## body-centered cubic Ta, Ta vacancy migration, path: a nearest-neighbour hop
DFT (PBEsol) results
diffusion energy barrier: 0.72 eV

## HfO2:Sn (37.5 cat%) in the monoclinic P21/c phase, no applied stress, one SQS realization with cell contents Hf20Sn12O64
r²SCAN+rVV10 results
remark: not checked against measurements; the monoclinic phase is strongly distorted
VRH bulk modulus: 102 GPa
shear modulus (Voigt–Reuss–Hill average): 43 GPa

## amorphous SiO2 with 4.1 OH/nm², (cyclopentadienyl)tris(dimethylamido)hafnium adsorbed on a full inhibitor layer of acetic acid (bound by AcOH + OH* → C2H3O2* + H2O; 3.4 per nm²), less one molecule per cell,, 1.45 nm² surface unit cell
ωB97M-V//r²SCAN+rVV10 results
remark: not checked against measurements; one patch of a glass that a learned potential made; the slab has a lower form
molecular adsorption energy (negative if bound): -1.02 eV

## the reaction Mo((CH3)3CN)2* → Mo((CH3)3CN)* + (CH3)3CN* on Si-terminated hexagonal MoSi2(10-11)
rev-vdW-DF2 results
remark: this method puts whole depositions too far uphill
reaction energy for separately adsorbed reactants and products: -0.44 eV